DFT results

DFT-PBEsol predicts that Ag1 Bi1 In1 in No. 44 (at the lattice parameters of AgInSn) has a mean nearest-neighbor separation of 2.979 angstrom and an average Bi-site bond length (12 nearest neighbors) of 3.232 angstrom. DFT-PBEsol predicts that hexagonal InGaO$_3$ (+1.5% [0001] uniaxial strain, lateral dimensions fixed) has a mean nearest-neighbor separation of 2.004 angstrom, a d$_{min}$(In–first shell) of 2.201 angstrom and a d$_{max}$ from In to its first coordination shell of 2.201 angstrom. DFT-PBE predicts that Ag1 Au1 Bi2 in No. 71 (at the lattice parameters of AgInBi$_2$) has a mean nearest-neighbor separation of 2.991 angstrom and an average Au-site bond length (4 nearest neighbors) of 2.933 angstrom. DFT-PBEsol predicts that Bi1 Cr4 Li1 O8 in No. 119 (+3.6% [100] uniaxial strain, lateral dimensions fixed) has a mean nearest-neighbor separation of 2.016 angstrom, a d$_{min}$(Bi–first shell) of 2.180 angstrom and a d$_{max}$ from Bi to its first coordination shell of 2.202 angstrom. DFT-PBEsol gives Au1 Cu3 Ge4 in No. 10 (+3% [100] uniaxial strain, lateral dimensions fixed) a mean nearest-neighbor separation of 2.514 angstrom, a d$_{min}$(Ge–first shell) of 2.463 angstrom and a d$_{max}$ from Ge to its first coordination shell of 2.674 angstrom. DFT-PBEsol predicts that Li2RhIn in F-43m (on the lattice of Li2AgIn) has a mean nearest-neighbor separation of 2.807 angstrom and an average Rh-site bond length (8 nearest neighbors) of 2.807 angstrom. DFT-PBE predicts that Ti3Nb3Al2C4 in P-3m1 (+3% biaxial strain in the (10-10) plane, other dimensions held) has a mean nearest-neighbor separation of 2.290 angstrom, a d$_{min}$(Nb–first shell) of 2.172 angstrom and a d$_{max}$ from Nb to its first coordination shell of 2.273 angstrom. DFT-PBE gives lanthanum aluminate in No. 140 (+2% [001] uniaxial strain, lateral dimensions fixed) a mean nearest-neighbor separation of 2.058 angstrom, a d$_{min}$(O–first shell) of 1.928 angstrom and a d$_{max}$ from O to its first coordination shell of 1.960 angstrom.